According to hybrid DFT (HSE06), the (100) facet of Fe₄Pt₂Pd₂Ni (No. 12) (10.7-Å-thick slab) (remark: doubtful: it includes the strain energy of another functional's geometry) has a γ_surf of 1.86 J m-2. At the mBEEF level, the (010) facet of MgCdSSe (No. 6) (18.7-Å-thick slab) (remark: doubtful: it includes the strain energy of another functional's geometry) shows a γ_surf of 0.45 J m-2. According to DFT (r2SCAN), the (10-10) surface of Y3FeAl3Sn2 (P-62m) (18.6 Å film) has a γ_surf of 1.15 J m-2. According to DFT (r2SCAN), the (100) facet of Sr₄Sb₂N (No. 139) (5.0-Å-thick slab) has a γ_surf of 0.61 J m-2. According to DFT (r2SCAN), the (110) facet of V₃Mn (No. 225) (6.1-Å-thick slab) has a γ_surf of 3.04 J m-2. According to SCAN+rVV10, the (110) facet of Y₈Al (No. 139) (14.8-Å-thick slab) (remark: doubtful: it includes the strain energy of another functional's geometry) has a γ_surf of 1.16 J m-2. According to PET-OMat-S (machine-learned potential), the (100) facet of Pt₂AuAg₈ (No. 12) (14.0-Å-thick slab) has a γ_surf of 1.34 J m-2. According to mBEEF, the (110) facet of MgZr₂Pt (No. 99) (9.4-Å-thick slab) (remark: doubtful: it includes the strain energy of another functional's geometry) has a γ_surf of 1.49 J m-2. At the DFT-LDA level, the (110) facet of TiVRuSn (No. 216) (8.9-Å-thick slab) (remark: doubtful: it includes the strain energy of another functional's geometry) shows a γ_surf of 2.07 J m-2. According to SevenNet-0 (machine-learned potential), the (010) facet of LaCoAl (No. 12) (6.6-Å-thick slab) has a γ_surf of 1.28 J m-2. At the HISS level, the (10-10) facet of Nb₂CuAl₃ (No. 194) (13.3-Å-thick slab) (remark: doubtful: it includes the strain energy of another functional's geometry) shows a γ_surf of 2.43 J m-2. At the MACE-MPA-0 (machine-learned potential) level, the (110) facet of Hf₄MoPd (No. 123) (9.4-Å-thick slab) shows a γ_surf of 1.71 J m-2. According to PET-MAD-S 1.6 (machine-learned potential), the (10-10) facet of Nb₃W₂Mo₄ (No. 164) (11.7-Å-thick slab) has a γ_surf of 3.11 J m-2. According to DFT (PBEsol), the (010) facet of TiSnSb (No. 70) (12.1-Å-thick slab) has a γ_surf of 1.12 J m-2. According to optPBE-vdW, the (100) facet of Cs₂GeF₂Cl₄ (No. 139) (14.0-Å-thick slab) (remark: doubtful: it includes the strain energy of another functional's geometry) has a γ_surf of 0.21 J m-2. At the DFT (PBEsol) level, the (110) facet of GaTaO₄ (gallium tantalate) (No. 30) (8.5-Å-thick slab) shows a γ_surf of 1.36 J m-2. According to DFT (PBEsol), the (100) surface of NbNi2Si2 (I4/mmm) (7.2 Å film) has a γ_surf of 2.60 J m-2. According to DFT (PBEsol), the (100) facet of NdIrSi₃ (No. 107) (4.2-Å-thick slab) has a γ_surf of 1.56 J m-2. According to vdW-DF-cx, the (100) facet of CoPt₂ (No. 139) (4.0-Å-thick slab) (remark: doubtful: it includes the strain energy of another functional's geometry) has a γ_surf of 2.85 J m-2. According to PET-OMat-S (machine-learned potential), the (0001) facet of La₂Se₃ (lanthanum(III) selenide) (No. 167) (9.8-Å-thick slab) has a γ_surf of 0.22 J m-2. According to vdW-DF3-opt2, the (010) facet of Sc₂Ni₂Si (No. 15) (7.5-Å-thick slab) (remark: doubtful: it includes the strain energy of another functional's geometry) has a γ_surf of 1.91 J m-2. At the r2SCAN+SOC level, the (110) facet of Ir₅InGa₄ (No. 123) (8.5-Å-thick slab) (remark: doubtful: it includes the strain energy of another functional's geometry) shows a γ_surf of 1.53 J m-2. At the hybrid DFT (HSE06) level, the (10-11) facet of Mn₃Ga₄ (No. 166) (3.5-Å-thick slab) (remark: doubtful: it includes the strain energy of another functional's geometry) shows a γ_surf of 0.83 J m-2. According to WC, the (110) surface of La2AgCu (P4/mmm) (5.2 Å film) (remark: doubtful: it includes the strain energy of another functional's geometry) has a γ_surf of 0.88 J m-2. At the DFT (PBEsol) level, the (010) surface of Pb5HgTe6 (C2/m) (20.3 Å film) shows a γ_surf of 0.32 J m-2. According to LAK, the (100) surface of GaAl4N5 (I-4) (13.9 Å film) (remark: doubtful: it includes the strain energy of another functional's geometry) has a γ_surf of 4.34 J m-2. According to hybrid DFT (HSE06), the (100) surface of alpha-V2O5 (Pmmn) (7.1 Å film) has a γ_surf of 0.40 J m-2. According to hybrid DFT (HSE06), the (100) facet of Mn₂Sn₃O₈ (No. 12) (10.0-Å-thick slab) has a γ_surf of 0.43 J m-2. At the DFT (PBEsol) level, the (10-10) facet of Mg₃RhAl₃Si₂ (No. 189) (5.8-Å-thick slab) shows a γ_surf of 1.16 J m-2. According to DFT (r2SCAN), the (101) surface of Ti4FeRh (P4/mmm) (11.4 Å film) has a γ_surf of 2.46 J m-2. According to DFT (PBEsol), the (001) surface of SrGeN2 (P21/c) (7.9 Å film) has a γ_surf of 1.23 J m-2. According to PET-OMat-S (machine-learned potential), the (11-20) facet of Rh₃NiAl₆ (No. 156) (4.1-Å-thick slab) has a γ_surf of 1.51 J m-2.